compound  symmetry  system  theory  result
PtNb₂S₆  C2/m, No. 12  +2.4% biaxial strain in the (001) plane  GFN1-xTB (tight binding)  D(E) averaged from about 0.2 eV below to about 0.2 eV above E_F 0.238 states/eV per atom
Eu₂H₃Cl  P-3m1, No. 164  +0.8% biaxial strain in the (0001) plane  GAM  maximum spin magnetic moment on a single atom 6.763 Bohr magnetons; strain-induced change in total energy 0.382 meV per atom; direction-averaged in-plane stress σ_ip (positive for tension) 0.705 GPa